First-principles data

r2SCAN meta-GGA gives monoclinic Ir2PtGe4 (C2/m, #12) a shortest interatomic distance of 2.376 Å.